Computed values

Crystal, Space group, Theory, Interband ε2 at 3 eV, Interband ε2 at 5 eV
Nb4In2CN, P-3m1, r²SCAN, 18, 12